{"compound": "Cl6In2RbSc", "space_group": "R3", "method": "DFT-PBEsol", "static dielectric constant": 12.5}
{"compound": "LaNiSb", "space_group": "F-43m", "method": "DFT-PBEsol", "remark": "doubtful", "static dielectric constant": 24.3}
{"compound": "K3Sc3Se2STe3", "space_group": "Cm", "method": "DFT (r2SCAN)", "static dielectric constant": 14.3}
{"compound": "zinc-blende ZnSe", "space_group": "F-43m", "system": "-3% uniaxial strain along [001]", "method": "DFT (LDA)", "remark": "doubtful", "static dielectric constant": 10.0, "experiment": "unstrained ZnSe (F-43m): static permittivity = 9.1 (clamped)"}
{"compound": "Si2SSe3", "space_group": "C2", "method": "DFT-PBEsol", "static dielectric constant": 8.8}
{"compound": "Rb2AgRhF6", "space_group": "Fm-3m", "system": "on the lattice of Cs2AgRhF6", "method": "DFT-PBEsol", "remark": "doubtful", "static dielectric constant": 11.0}
{"compound": "chalcopyrite lithium indium ditelluride", "system": "+0.8% isotropic strain within the (110) plane", "method": "DFT-PBEsol", "static dielectric constant": 10.1, "experiment": "unstrained LiInTe2 (tetragonal, I-42d): static permittivity = 7.9"}
{"compound": "Ba2La2O2S3", "space_group": "C2/m", "method": "DFT-PBEsol", "static dielectric constant": 16.1}
{"compound": "BiF6K3", "space_group": "R3", "method": "DFT (r2SCAN)", "static dielectric constant": 5.8}
{"compound": "GeP4SnZn2", "space_group": "I-4", "system": "+3.6% shear, axes [100] and [001]", "method": "DFT-PBEsol", "remark": "doubtful", "static dielectric constant": 14.4}
{"compound": "AsBiRh2Ti2", "space_group": "P-4m2", "method": "DFT-PBEsol", "remark": "doubtful", "static dielectric constant": 29.4}
{"compound": "Au2Li2S4Ti", "space_group": "I-42m", "method": "DFT-PBEsol", "static dielectric constant": 9.9}
{"compound": "ZnIn2SiN4", "space_group": "I-42m", "method": "r2SCAN+D3(BJ)", "static dielectric constant": 11.2}
{"compound": "Li7TaO6", "space_group": "R3", "system": "-1.2% biaxial strain in the (0001) plane", "method": "DFT (r2SCAN)", "static dielectric constant": 12.0}
{"compound": "RbScTe2", "space_group": "R-3m", "system": "under uniaxial strain of -1% in the [1-100] direction", "method": "DFT-PBEsol", "remark": "doubtful", "static dielectric constant": 16.1}
{"compound": "OSrTeZn", "space_group": "P6_3mc", "system": "+0.75% isotropic strain within the (10-10) plane", "method": "DFT (r2SCAN)", "static dielectric constant": 11.1}
{"compound": "Cs2InS4Sc", "space_group": "P-3m1", "system": "using the Rb2InScS4 cell parameters", "method": "DFT (r2SCAN)", "static dielectric constant": 11.9}
{"compound": "HNa3O4Se", "space_group": "P-43m", "method": "r2SCAN+D4", "static dielectric constant": 6.4}
{"compound": "GaO4Rb2Sc", "space_group": "P2/m", "system": "using the K2GaScO4 cell parameters", "method": "DFT (r2SCAN)", "static dielectric constant": 13.2}
{"compound": "Cl2CuK", "space_group": "I-42d", "method": "DFT-PBEsol", "static dielectric constant": 9.2}
{"compound": "Ag2As2CsK3", "space_group": "Pm", "method": "DFT (r2SCAN)", "static dielectric constant": 11.3}
{"compound": "O6SbScSr2", "space_group": "Fm-3m", "method": "DFT (LDA)", "static dielectric constant": 41.0, "experiment": "O6SbScSr2 (tetragonal): static permittivity = 12.5 (at 1 MHz)"}
{"compound": "MgRb2Se4Th", "space_group": "P2/m", "method": "DFT-PBEsol", "static dielectric constant": 13.1}
{"compound": "CdGa4P4Se", "space_group": "R3m", "system": "under uniaxial strain of +1% in the [0001] direction", "method": "DFT-PBEsol", "remark": "doubtful", "static dielectric constant": 13.0}
{"compound": "AsB2P", "space_group": "P-4m2", "system": "at a pressure of 8 GPa", "method": "DFT (r2SCAN)", "static dielectric constant": 9.1}
{"compound": "CsNaSe", "space_group": "P4/nmm", "method": "DFT-PBEsol", "static dielectric constant": 9.1}
{"compound": "vacancy-ordered double perovskite cesium hexabromotitanate", "method": "DFT-PBEsol", "static dielectric constant": 8.0}
{"compound": "LuScO2S", "space_group": "P4mm", "method": "DFT (r2SCAN)", "static dielectric constant": 14.9}
{"compound": "Al2OS5Si2", "space_group": "Cm", "method": "DFT-PBEsol", "static dielectric constant": 11.7}
{"compound": "GaSiO3", "space_group": "P-31m", "system": "+0.75% shear strain between [0001] and [11-20]", "method": "r2SCAN+D4", "static dielectric constant": 7.7}
{"compound": "ClHIn", "space_group": "I4/mmm", "method": "DFT-PBEsol", "static dielectric constant": 23.6}
{"compound": "AuRhS2", "space_group": "R-3m", "method": "DFT-PBEsol", "remark": "doubtful", "static dielectric constant": 15.0}